Calculations on amorphous Sn-Zn oxide (Sn:Zn = 2:1) with r2SCAN meta-GGA (remark: a learned potential made the glass; not checked against measurements; sensitive to soft modes) yield an ionic part of the static dielectric constant of 10.6.